Relaxed structures from a DFT study of the aqueous oxidation of the Si-Si bond of SiH2F-SiH3 (a cluster model of silicon) by H2O2 with NH3; 3 further explicit waters, its parts already together, multistep oxidation

They can include metastable forms and fragments. Learned potentials proposed many of the starting structures.

The reactants' complex (1 F, 16 H, 1 N, 5 O and 2 Si atoms, singlet), relaxed in B3LYP-D4 in a continuum of water:
25
pbc="F F F"
F 1.148 -3.757 -0.994
Si 0.592 -2.343 -0.301
Si 1.786 -2.216 1.717
O -1.542 0.067 0.167
O -0.269 -0.287 0.738
N -2.439 1.845 1.882
O -1.368 0.704 -2.488
O 1.309 1.7 0.048
O 1.198 1.596 -2.665
H -0.855 -2.619 -0.191
H 0.935 -1.352 -1.342
H 0.889 -2.507 2.866
H 2.37 -0.863 1.908
H 2.896 -3.207 1.733
H -1.436 0.464 -1.531
H -1.776 2.616 1.997
H -1.913 0.771 0.844
H -3.327 2.261 1.589
H -2.593 1.447 2.812
H 0.277 1.226 -2.692
H -1.553 -0.118 -2.967
H 1.365 1.679 -0.944
H 0.336 0.478 0.471
H 1.762 0.892 -3.02
H 2.208 1.519 0.362

The products' complex (1 F, 16 H, 1 N, 5 O and 2 Si atoms, singlet), relaxed in B3LYP-D4 in a continuum of water:
25
pbc="F F F"
F 0.02 -2.658 0.351
Si -1.023 -1.236 -0.15
Si -3.341 0.851 -0.126
O -1.951 0.177 -0.665
O -0.651 -0.513 1.343
N 2.624 -1.865 -0.078
O 0.113 2.029 -1.08
O 2.4 0.561 -1.45
O 0.084 2.096 1.705
H -0.106 -1.087 -1.305
H -2.181 -2.165 -0.181
H -3.088 1.846 0.949
H -4.014 1.548 -1.251
H -4.262 -0.187 0.414
H 1.673 -2.257 0.1
H -0.134 -1.088 1.926
H 3.16 -2.515 -0.664
H 2.542 -0.936 -0.566
H 3.116 -1.742 0.814
H -0.643 1.4 -1.101
H 0.187 2.232 -0.119
H 1.571 1.093 -1.324
H 3.127 1.185 -1.3
H 0.956 2.086 2.127
H -0.177 1.144 1.632

An intermediate (1 F, 16 H, 1 N, 5 O and 2 Si atoms, singlet), relaxed in B3LYP-D4 in a continuum of water:
25
pbc="F F F"
F 2.641 0.765 -3.032
Si 1.511 0.015 -1.906
Si 0.699 2.175 -1.365
O 0.281 -2.09 -0.602
O 0.265 -0.633 -0.663
N -2.444 -0.219 -0.491
O -2.362 0.343 2.282
O 0.365 0.049 1.97
O 1.635 -2.417 1.775
H 0.891 -0.802 -2.985
H 2.621 -0.623 -1.144
H -0.464 2.224 -0.434
H 0.288 2.895 -2.605
H 1.781 2.992 -0.743
H 0.821 -2.266 0.212
H 0.353 -0.091 0.986
H -2.566 0.016 0.522
H -2.966 -1.072 -0.718
H -2.792 0.551 -1.071
H -1.375 0.313 2.281
H -1.414 -0.365 -0.665
H 1.328 -1.53 2.068
H 0.892 0.85 2.112
H 2.597 -2.333 1.687
H -2.589 1.252 2.53

An intermediate (1 F, 16 H, 1 N, 5 O and 2 Si atoms, singlet), relaxed in B3LYP-D4 in a continuum of water:
25
pbc="F F F"
F 1.638 -3.535 -1.087
Si 1.041 -2.162 -0.314
Si -0.985 -3.009 0.526
O -0.87 0.212 0.219
O 0.37 -0.261 0.769
N -2.066 1.191 2.329
O -0.729 1.295 -2.298
O 2.033 1.71 0.38
O 1.808 2.28 -2.258
H 2.152 -1.914 0.632
H 0.977 -1.247 -1.473
H -0.857 -4.481 0.715
H -2.097 -2.786 -0.435
H -1.361 -2.411 1.832
H -0.781 0.897 -1.396
H -1.571 1.997 2.719
H -1.357 0.613 1.057
H -3.021 1.499 2.13
H -2.13 0.494 3.076
H 0.875 1.958 -2.359
H -0.829 0.548 -2.907
H 2.941 1.427 0.568
H 1.019 0.503 0.611
H 1.775 3.229 -2.452
H 2.025 1.954 -0.584
